Calculated properties

Formula & Space group & System & Theory & Remark & Result \\
\hline
an isolated pair of neutral H and Al atoms & - & lowest electronic state found, the interaction energy over the bare nuclei's repulsion & scalar-relativistic r2SCAN & not checked against measurements & screening function Φ(R = 1.2 Å) -0.00609; screening function Φ(R = 1.3 Å) -0.0135 \\
oxygen vacancy with incorporated fluorine near the interface between amorphous HfO$_2$ and the amorphous InGa$_3$Zn$_2$O$_8$ beneath it & - & 5.8 Å deep in a-HfO$_2$, measured from interface 1 & HSE & one site in one model; shallow levels aren't counted & stable defect charge from VBM to CBM of amorphous InGa$_3$Zn$_2$O$_8$ 1 e \\
lone zinc atom on a free-standing one-layer 1H-MoS$_2$ membrane with one missing S atom in the top face & - & adsorption from the upper side, relaxed & r2SCAN+rVV10 & this method missed its lab check & h above the central plane of the sheet 1.80 angstrom \\
tBuOH adsorbed on amorphous HfO2 with 6.7 OH per nm² & - & non-dissociative adsorption, θ = 0.84 nm⁻² & RPBE-D3//r2SCAN+rVV10 & not checked against measurements; one small patch, and a learned potential made the glass & adsorption energy, defined as E(adsorbate/surface) − E(surface) − E(free adsorbate) -1.02 eV \\
tungsten disilicide & #139 & freestanding [100]-oriented nanowire, 1.26 nm in diameter,, 30 atoms per unit cell, composition W$_{10}$Si$_{20}$ & r²SCAN & - & mean relative bond-length change Δd/d$_0$ on relaxing the ideal bulk-truncated structure -1.1 %; maximum internuclear distance across the wire 11.8 angstrom \\
O loss from adsorbed HCOOH to give CHOH* and O* on Mo(110) after preadsorption of 2.3 C5H5 per nm² & - & simulation cell of 1.75 nm² in the surface plane & harmonic transition-state theory on optB88-vdW//rev-vdW-DF2 & the same calculation in rev-vdW-DF2 missed its lab check on clean surfaces' barriers; the barrier may be too high, as the path starts above the reactants' lowest state; any barrier to entering the layer is left out & log10 of the probability of reaction per impinging gas molecule at 300 °C, provided the layer does not block it 0.0 \\
gaseous CuO2⁻ & - & triplet, anion of: copper dioxide & ωB97X-D3(BJ) & - & harmonic vibrational frequency of mode 1 of 4 (ascending order) 190 cm⁻¹; harmonic vibrational frequency of mode 2 of 4 (ascending order) 190 cm⁻¹; harmonic vibrational frequency of mode 3 of 4 (ascending order) 518 cm⁻¹; harmonic vibrational frequency of mode 4 of 4 (ascending order) 678 cm⁻¹ \\
H loss from cyclic C(CH$_2$CH$_3$)(SiH$_3$)CHCHCHCH* to cyclic C(CH$_2$CH$_3$)(SiH$_2$)CHCHCHCH* and adsorbed H on Si-terminated CoSi$_2$(111) & - & - & harmonic transition-state theory on optB88-vdW//rev-vdW-DF2 & the same calculation in rev-vdW-DF2 missed its lab check on barriers & base-10 logarithm of the forward reaction rate constant in s⁻¹ at 200 °C 3.6; base-10 logarithm of the forward reaction rate constant in s⁻¹ at 300 °C 4.6; base-10 logarithm of the forward reaction rate constant in s⁻¹ at 400 °C 5.4; log10 of the reverse reaction rate per site in s⁻¹ at unit coverages and 300 °C -0.2; log10 of the reactive sticking coefficient at 300 °C -6.7 \\